formula  case  functional  average distance between Zn and the coordinating ring N of the ligand [Å]  average Zn–O distance to the coordinated water molecules [Å]  no. of H-bonds donated to outer H₂O  H-bond count with outer waters (solute as acceptor)
[Zn(C3H4N2)2(H2O)4]²⁺(aq)  octahedral, singlet, ligand bound by 2 ring N, protonated at ring N ×2; ligand, in any protonation state: pyrazole  B3LYP-D4/C-PCM with 12 explicit outer waters  2.127  2.175  10  3